{"compound": "Pd7ZnP2Te2", "space_group": "I4/mmm", "method": "r²SCAN", "R(450 nm) [%]": 63, "R(550 nm) [%]": 69, "R(633 nm) [%]": 69, "R(650 nm) [%]": 69}
{"compound": "BaPdBi2", "space_group": "Cmmm", "method": "r²SCAN+rVV10", "R(450 nm) [%]": 42, "R(550 nm) [%]": 46, "R(633 nm) [%]": 52, "R(650 nm) [%]": 52}
{"compound": "Mg2Zn", "space_group": "I4/mcm", "method": "r²SCAN", "R(450 nm) [%]": 84, "R(550 nm) [%]": 85, "R(633 nm) [%]": 84, "R(650 nm) [%]": 84}
{"compound": "Pd9Sb2Te", "space_group": "P4/mmm", "method": "r²SCAN", "R(450 nm) [%]": 60, "R(550 nm) [%]": 62, "R(633 nm) [%]": 64, "R(650 nm) [%]": 64}
{"compound": "La2MgIrO6", "space_group": "R-3", "method": "r²SCAN", "R(450 nm) [%]": 19, "R(550 nm) [%]": 19, "R(633 nm) [%]": 17, "R(650 nm) [%]": 16}
{"compound": "Co4Si", "space_group": "I4/m", "method": "r²SCAN", "R(450 nm) [%]": 58, "R(550 nm) [%]": 61, "R(633 nm) [%]": 62, "R(650 nm) [%]": 62}
{"compound": "Ca5Ir2Zn5", "space_group": "C2/m", "method": "r²SCAN", "R(450 nm) [%]": 48, "R(550 nm) [%]": 51, "R(633 nm) [%]": 54, "R(650 nm) [%]": 54}
{"compound": "Cu2MgAlTe4", "space_group": "I-42m", "method": "r²SCAN+rVV10", "R(450 nm) [%]": 25, "R(550 nm) [%]": 18, "R(633 nm) [%]": 15, "R(650 nm) [%]": 14}
{"compound": "Ag2SnTe3", "space_group": "Imm2", "method": "r²SCAN+rVV10", "R(450 nm) [%]": 33, "R(550 nm) [%]": 27, "R(633 nm) [%]": 26, "R(650 nm) [%]": 27}
{"compound": "CrMnIrGa", "space_group": "F-43m", "method": "r²SCAN", "R(450 nm) [%]": 42, "R(550 nm) [%]": 50, "R(633 nm) [%]": 53, "R(650 nm) [%]": 52}
{"compound": "La2YZrAs4", "space_group": "P2/m", "method": "r²SCAN+rVV10", "R(450 nm) [%]": 37, "R(550 nm) [%]": 39, "R(633 nm) [%]": 38, "R(650 nm) [%]": 38}
{"compound": "Ti3Pt4Zn2", "space_group": "C2/m", "method": "r²SCAN", "R(450 nm) [%]": 45, "R(550 nm) [%]": 48, "R(633 nm) [%]": 53, "R(650 nm) [%]": 54}
{"compound": "BaAuAlSn2", "space_group": "I4mm", "method": "r²SCAN", "R(450 nm) [%]": 52, "R(550 nm) [%]": 54, "R(633 nm) [%]": 56, "R(650 nm) [%]": 56}
{"compound": "ScZrFeCo", "space_group": "F-43m", "method": "r²SCAN", "R(450 nm) [%]": 50, "R(550 nm) [%]": 50, "R(633 nm) [%]": 56, "R(650 nm) [%]": 56}
{"compound": "FeCoNiPt", "space_group": "Pmmm", "method": "r²SCAN", "R(450 nm) [%]": 65, "R(550 nm) [%]": 64, "R(633 nm) [%]": 65, "R(650 nm) [%]": 64}
{"compound": "AuSb2Se", "space_group": "C2/m", "method": "r²SCAN", "R(450 nm) [%]": 78, "R(550 nm) [%]": 85, "R(633 nm) [%]": 87, "R(650 nm) [%]": 87}